Simulation summary

Crystal, Symmetry, Functional, Magnetic moment [μB per atom]
CsGdSeS, P2/m, DFT-HSE06, 1.8